DFT results

Ca2Mg3In2 (C2/m, #12) by r²SCAN -> cell volume per atom 27.6 Å³/atom
Mg4Zn3 (R-3, #148) by r²SCAN -> average Bader charge of Mg 1.47 e, average Bader charge of Zn -1.96 e
CaBi6O4(PO4)4 (P-1) by r2SCAN shifted to the HSE06 gap -> long-wavelength refractive index 2.02, high-frequency dielectric constant 4.06, real part of the complex refractive index at 589 nm 2.06, birefringence Δn at long wavelengths 0.049, birefringence Δn at 589 nm 0.055, V_d 32
Ag4Te2SeS5 (Amm2, #38) by r2SCAN+rVV10 -> Ag 4d projected DOS at the Fermi level (states/eV per Ag atom) 0.14, Te 5s projected DOS at the Fermi level (states/eV per Te atom) 0.002, Te 5p projected DOS at the Fermi level (states/eV per Te atom) 0.11, Se 4p projected DOS at the Fermi level (states/eV per Se atom) 0.60, S 3p projected DOS at the Fermi level (states/eV per S atom) 0.24
Al(SO4)(OH)·3H2O (P-1) by r2SCAN+rVV10 -> first-neighbor distance r(H–O) 0.97 Å, first-neighbor distance r(S–O) 1.46 Å, first-neighbor distance r(Al–O) 1.87 Å
MoO(P2O7) (C2/m) by r2SCAN+rVV10 shifted to the HSE06 gap -> refractive index at 589 nm approximately along c* 1.99, n (λ = 589 nm, E at 7° to a) 2.06, n (E ∥ b, λ = 589 nm) 2.16
Mg4RhZn3 (P4/mmm, #123) by r²SCAN -> Rh 4d projected DOS at the Fermi level (states/eV per Rh atom) 0.40, Zn 3d projected DOS at the Fermi level (states/eV per Zn atom) 0.004
Tl2TeCl6 (Fm-3m, #225) by GW (G₀W₀@r2SCAN) -> calculated smallest direct band-gap energy E_g,dir 4.23 eV, quasiparticle residue at the top of the valence band 0.77, Z(CBM) 0.80, bandgap calculated with spin–orbit coupling (SOC) 3.87 eV, calculated smallest same-k valence-to-conduction gap with SOC 4.13 eV